Ag4TiSe4 [I-42m] | r²SCAN+rVV10 | energy above the hull (EAH): 61 meV atom⁻¹ | cohesive energy of the solid: 3.61 eV/atom | theoretical density: 6.04 g/cm3
RbYS2 [No. 166], conduction electrons | HSE06 + SOC | highest power factor normalised by the relaxation time at 300 K: 12 ×10¹⁰ W/(m K² s) | highest power factor normalised by the relaxation time at 600 K: 33 ×10¹⁰ W/(m K² s) | highest power factor normalised by the relaxation time at 900 K: 59 ×10¹⁰ W/(m K² s)
MgV2O6 [No. 38] | r2SCAN | largest thickness-shear coupling k²: 6.3 % | largest effective transverse piezoelectric coefficient of a clamped film: 0.36 C/m² | highest piezoelectric harvester figure of merit: 3.3 GPa
α-BaZrF6 | r2SCAN | square root of the a-axis mean-square displacement of Ba at 298 K: 0.110 Å | rms displacement of Ba along the b axis at 298 K: 0.119 Å | square root of the c-axis mean-square displacement (MSD) of Ba at 298 K: 0.099 Å | square root of the a-axis mean-square displacement of Zr at 298 K: 0.109 Å | rms displacement of Zr along the b axis at 298 K: 0.100 Å | square root of the c-axis mean-square displacement (MSD) of Zr at 298 K: 0.096 Å
NaSmSe2 [No. 166] | r²SCAN+rVV10 and r²SCAN | electron Fröhlich parameter αe: 1.74 | Eb (electron polaron): 47 meV | electron effective mass including polaronic renormalisation: 0.69 m₀ | mean polar LO phonon energy: 27 meV
Bi2O2(SO3) [No. 1] | r2SCAN | total-energy difference E(nonpolar reference) − E(polar): 463 meV atom⁻¹
zinc-blende CdTe [F-43m] | r²SCAN and r²SCAN+rVV10 | frequency of the highest polar LO mode: 166 cm^-1; vs lab value: zone-centre LO phonon 168 cm⁻¹ (zincblende, 300 K, FIR reflectivity and Raman)
CoCrS2 [No. 115], T/K = 300 | r²SCAN+rVV10 | median velocity of phonons carrying heat along the best-conducting direction: 3.0 km s⁻¹ | κ-weighted median phonon lifetime for transport along the most conductive direction: 37 ps
PdSeO3 [No. 12], conduction electrons | r²SCAN + SOC (remark: The undoped crystal's own electrons and holes change the coefficient by 10 μV/K or more up to 10¹⁸ per cm³ at 600 K and up to 10¹⁹ at 900 K, and the second set's often at heavier doping and lower temperature too. Those values hang on the gap, and on giving electrons and holes the same relaxation time. r2SCAN usually makes a gap too narrow. HSE06 gives these bands a gap of 2.18 eV) | thermopower at 900 K for a doping level of 1e+18 cm⁻³: -175 μV K⁻¹ | thermopower at 900 K for a doping level of 1e+19 cm⁻³: -358 μV K⁻¹ | thermopower at 900 K for a doping level of 1e+20 cm⁻³: -290 μV K⁻¹ | thermopower at 900 K for a doping level of 1e+21 cm⁻³: -106 μV K⁻¹
CsMg(NH)(NH2) [No. 62] | r²SCAN+rVV10 | energy above the hull (EAH): 0.0 meV atom⁻¹ | cohesive energy of the solid: 3.35 eV/atom | theoretical density: 3.32 g/cm3
Sr3Al2N4 [Pnna], holes | HSE06 + SOC | thermopower at 300 K for a doping level of 1e+18 cm⁻³: 715 μV K⁻¹ | thermopower at 300 K for a doping level of 1e+19 cm⁻³: 517 μV K⁻¹ | thermopower at 300 K for a doping level of 1e+20 cm⁻³: 319 μV K⁻¹ | thermopower at 300 K for a doping level of 1e+21 cm⁻³: 124 μV K⁻¹
SrRuVO6 [No. 143], T/K = 300 | r2SCAN | cutoff frequency for 50% of the phonon heat transport: 61 cm^-1 | cutoff frequency for 90% of the phonon heat transport: 158 cm^-1
Gd11Y5O24 [No. 5], T/K = 300 | r2SCAN | lattice thermal conductivity along the a axis within a single 100 nm grain: 4.2 W/(m K) | grain-interior phonon thermal conductivity parallel to b at 100 nm grain size: 4.5 W/(m K) | intragrain lattice thermal conductivity along c for a grain size of 100 nm: 4.5 W/(m K)
Sr3CaIrO6 [R-3c] | r2SCAN | average linear CTE at 100 K: 6.4 ppm/°C | average linear CTE at 200 K: 10.3 ppm/°C | average linear CTE at 300 K: 11.8 ppm/°C | average linear CTE at 400 K: 12.5 ppm/°C | average linear CTE at 500 K: 12.8 ppm/°C | average linear CTE at 700 K: 13.1 ppm/°C
Cs2NaMnF6 [No. 12] | r²SCAN+U and HSE06 | static dielectric constant: 6.5
Zn4MnSe5 [No. 8] | r2SCAN | centroid of the Zn-projected phonon DOS: 145 cm^-1 | centroid of the Mn-projected phonon DOS: 166 cm^-1 | centroid of the Se-projected phonon DOS: 157 cm^-1
orthorhombic MgAlB14, T/K = 600 | r2SCAN | cutoff frequency for 50% of the phonon heat transport: 201 cm^-1 | cutoff frequency for 90% of the phonon heat transport: 565 cm^-1
zircon-type YAsO4 | r2SCAN | specific heat cv at 298 K: 0.481 kJ/(kg K)
HoCuPb [P63mc] | r²SCAN + SOC (remark: The undoped crystal's own electrons and holes change the coefficient by 10 μV/K or more up to 10²⁰ per cm³ at 300 K, up to 10²⁰ at 600 K and up to 10²¹ at 900 K, and the second set's often at heavier doping and lower temperature too. Those values, of which some even have their sign reversed, hang on the overlap, and on giving electrons and holes the same relaxation time. r2SCAN can close a real gap. In the DFT code and without spin-orbit coupling, HSE06 gives these bands no gap) | thermopower S (undoped, T = 300 K): -15 μV K⁻¹ | thermopower S (undoped, T = 600 K): -27 μV K⁻¹ | thermopower S (undoped, T = 900 K): -34 μV K⁻¹
Li2CuW2O8 [No. 2], T/K = 300 | r2SCAN | κ_lat: 4.8 W/(m K) | monoisotopic lattice thermal conductivity: 4.8 W/(m K) | lattice thermal conductivity of a polycrystal with 100 nm grains: 3.5 W/(m K) | lattice thermal diffusivity: 1.7 mm²/s | volumetric heat capacity at constant volume: 2.86 MJ/(m³ K) | heat-capacity-weighted anharmonic phonon linewidth as a percentage of frequency: 2.4
AgInMoO5 [C2/c] | r2SCAN (remark: has imaginary modes) | most negative phonon frequency: -89 cm^-1 | highest lattice vibrational frequency: 916 cm^-1
β1-K2ThF6 | r2SCAN | per-axis rms displacement of K atoms from equilibrium at 0 K: 0.060 Å | per-axis rms displacement of Th atoms from equilibrium at 0 K: 0.030 Å | per-axis rms displacement of F atoms from equilibrium at 0 K: 0.066 Å
Ca2ZnBi2 [No. 36] | HSE06 + SOC | undoped thermopower S at 300 K with relaxation time inversely proportional to the DOS: -7 μV K⁻¹ | undoped thermopower S at 600 K with relaxation time inversely proportional to the DOS: -3 μV K⁻¹ | undoped thermopower S at 900 K with relaxation time inversely proportional to the DOS: 0 μV K⁻¹
Bi4Te5S [No. 8] | r²SCAN + SOC (remark: The undoped crystal's own electrons and holes change the coefficient by 10 μV/K or more up to 10¹⁹ per cm³ at 300 K, up to 10²⁰ at 600 K and up to 10²⁰ at 900 K, and the second set's often at heavier doping and lower temperature too. Those values, of which some even have their sign reversed, hang on the gap, and on giving electrons and holes the same relaxation time. r2SCAN usually makes a gap too narrow. HSE06 gives these bands a gap of 0.04 eV) | σ/τ (undoped, best-conducting axis, 300 K): 1.1 ×10¹⁸ per Ω m s | σ/τ (undoped, best-conducting axis, 600 K): 4.7 ×10¹⁸ per Ω m s | σ/τ (undoped, best-conducting axis, 900 K): 9.1 ×10¹⁸ per Ω m s | undoped σ/τ along the second-best conducting axis at 300 K: 0.93 ×10¹⁸ per Ω m s | undoped σ/τ along the second-best conducting axis at 600 K: 4.0 ×10¹⁸ per Ω m s | undoped σ/τ along the second-best conducting axis at 900 K: 7.9 ×10¹⁸ per Ω m s